ordered Hf0.5Zr0.5S2 (No. 10), nanosheet, N = 3 layers
functional: PBE+D3(BJ)
electron affinity χ: 5.36 eV

PdSeS (No. 29), (100) slab, film thickness 8.7 Å
functional: r2SCAN
electron affinity χ: 4.73 eV

Si2N2O (No. 36), (010) slab, film thickness 11.1 Å
functional: PBE
electron affinity χ: 3.46 eV

lonsdaleite (C), (0001) slab, 10.4-Å-thick slab passivated with hydrogen
functional: LDA
electron affinity χ: 0.97 eV

1T-SnSe2, nanosheet, 1-layer
functional: MS2
electron affinity χ: 5.13 eV
experimental value: SnSe2 (P-3m1): electron affinity 5.18 eV (n-type)

InSb (indium antimonide), (110) slab, film thickness 4.7 Å
functional: PW91
electron affinity χ: 3.59 eV
experimental value: electron affinity 4.59 eV (single crystal, (110) face, photoelectric threshold minus gap)

ordered In0.25Ga0.75N (No. 8), (010) slab, film thickness 8.2 Å
functional: optB86b-vdW
electron affinity χ: 4.66 eV

GaAs (gallium arsenide), (110) slab, film thickness 16.1 Å
functional: WC
electron affinity χ: 3.96 eV
experimental value: electron affinity 4.07 eV (single crystal, (110) face, photoelectric threshold minus gap)